DFT results

According to B3LYP, LaScH2I4 (space group C2/m) (remark: doubtful: it includes the strain energy of another functional's geometry) has an energy of mixing ΔE$_{mix}$ (reference states: LaHI$_{2}$ and ScHI$_{2}$, both in space group P63/mmc) of 30.25 meV/atom.
At the PBEsol level, a (1 0 1) slab of tetragonal Ta$_{5}$Cu$_{4}$Ge$_{4}$ (space group I4/m, #87) (film thickness 10.3 Å) shows a surface energy σ of 2.39 J/m².